r2SCAN gives TaPt5 [Cmmm] (remark: without LO-TO splitting) a highest zone-center phonon of 178 cm-1. r2SCAN gives monoclinic In3AlP3Sb [Pm] (-2.4% [100] uniaxial strain) (remark: without LO-TO splitting) a highest zone-center phonon of 421 cm-1.